At the r2SCAN+rVV10//rev-vdW-DF2 level, CCHC(C)CHCHCC on Ru(0001) with 2.0 preadsorbed CN per nm² (simulation cell of 1.02 nm² in the surface plane) (remark: the same calculation in rev-vdW-DF2 missed its lab check on clean surfaces) shows a formation energy relative to CH4(g) and H2(g) of 9.56 eV and a change in adsorbate binding energy from the clean surface (positive = weakened, negative = strengthened) of 0.44 eV.

According to rev-vdW-DF2, the molybdenum adatom on Mo(110) with preadsorbed oxygen at an areal density of 10.7 O atoms/nm² (simulation cell of 1.12 nm² in the surface plane) (remark: this method missed its lab check on clean surfaces; the layer has a lower arrangement that the search missed) has a formation energy referenced to solid Mo of 1.75 eV and a change in adsorbate binding energy from the clean surface (positive = weakened, negative = strengthened) of 0.63 eV.

According to HISS, a defect of charge +2 consisting of holes self-trapped as a peroxide in non-crystalline InGaZnO4 (on atoms within a few Å of an O site at the top of the valence band, originally bonded to Zn at 1.97 Å, Ga at 1.99 Å, In at 2.13 Å, Zn at 2.16 Å, Fermi level at the conduction band minimum, against the perfect film) (remark: a learned potential made the glass; not checked against measurements, and a related check on crystals missed; one site in one model) has an energy required to form the defect in charge state +2 of 4.08 eV.

According to optB88-vdW//rev-vdW-DF2, RhCl(CO) adsorbed on Rh(111) with an O precoverage of 7.9 nm⁻² (simulation cell of 1.01 nm² in the surface plane) (remark: the same calculation in rev-vdW-DF2 missed its lab check on clean surfaces; the layer rearranges into a higher form than its reference, and a lower one may exist; the search may have missed a lower arrangement of the layer) has an E_f [Rh(s)/CH4(g)/H2O(g)/HCl(g)/H2(g) references] of 1.93 eV and a change in adsorbate binding energy from the clean surface (positive = weakened, negative = strengthened) of 1.68 eV.